| Crystal | Symmetry | Theory | Result |
|---|---|---|---|
| MgO2 | Pa-3 | r2SCAN+D3(BJ)-ATM | εs 6.2 |
| Zr₃CN₂ | Cm | SOGGA11 | calculated band-gap energy 0.00 eV |